DFT results

Formula & Symmetry & System & Functional & Remark & ⁷³Ge isotropic HF parameter a [MHz] & Anisotropic ⁷³Ge hyperfine coupling constant b (A∥ = a + 2b) [MHz] \\
\hline
zinc-blende SiGe & #216 & vacancy–H complex (Va_Si–H_i), an ordered alloy, charge -2, spin 1/2, about Cs symmetry, nucleus: Ge with 3 Si at 2.41 to 2.47 Å and 1 H at 2.69 Å, with the most spin, mean of 2 alike & r2SCAN on HSE06 geometries & the isotropic part lacks core polarization & -184 & -8.42 \\
diamond-cubic Ge & Fd-3m & N on Ge's site, at the measured lattice, charge 0, spin 1/2, about C3v symmetry, nucleus: Ge with 4 Ge at 2.45 to 2.48 Å, 4.21 Å from the atom with the most spin, mean of 3 alike & HSE06 & probably depends on the cell's size; sensitive to the k-mesh; rough, as it's sensitive to the k-mesh; the isotropic part lacks core polarization & -3.27 & -0.51 \\